Simulation summary

Formula	Symmetry	Functional	Result	expt.
potassium manganese antimonide (K2Mn5Sb4)	#115	r2SCAN	heat of formation -0.36 eV atom⁻¹	-
γ-Ni2SiO4	-	HSE06	theoretical lowest direct bandgap 4.98 eV; mass per unit volume 5.34 g/cc	density = 5.351 g/cm³ (spinel, single crystal, 298 K)
MgCa4Se3F4	#166	r2SCAN	heat of formation -3.09 eV atom⁻¹	-
cobalt chromium selenide (CoCr2Se4)	#12	HSE06	theoretical band gap Eg 1.31 eV	-